Simulation summary

According to r2SCAN+D3(BJ), Br3IPt (C2/m, No. 12) has a hole effective mass (harmonic mean over directions) of 1.571 mₑ, a Voigt–Reuss–Hill shear modulus of 12.50 GPa, an isotropic Young's modulus in the Voigt–Reuss–Hill (VRH) scheme of 32.35 GPa, a highest Γ-point phonon frequency of the simulation cell of 221.2 1/cm and an isotropic Poisson ratio (VRH) of 0.294.
At the r2SCAN+D3(BJ) level, GeOSr3 (Imma, No. 74) shows a hole effective mass (harmonic mean over directions) of 0.126 mₑ.
According to EV93, Al3NP2 (P3m1, No. 156) has a hole effective mass (harmonic mean over directions) of 0.412 mₑ.
According to LDA, AsP2SbSi2Zn2 (C2, No. 5) has a hole effective mass (harmonic mean over directions) of 0.214 mₑ, a Voigt–Reuss–Hill shear modulus of 48.04 GPa, an isotropic Young's modulus in the Voigt–Reuss–Hill (VRH) scheme of 120.3 GPa, a highest Γ-point phonon frequency of the simulation cell of 446.1 1/cm, an enthalpy of mixing ΔH_mix from the I212121 end members ZnSiPAs and ZnSiPSb of 3.510 meV per atom and an isotropic Poisson ratio (VRH) of 0.252.